Simulation summary

According to rev-vdW-DF2, the reaction BH2N(C(CH3)(NCH3))(CH3)* → BHN(C(CH3)(NCH3))(CH3)* + H* on Ru(10-11) has a dTS(B-H), breaking bond of 1.83 Å, a modulus of the imaginary harmonic frequency of the transition structure on a rigid slab of 555 1/cm, a q_Bader(ads) at the TS of -0.62 e and a ZPE(TS) − ZPE(reactant state) of -0.09 eV.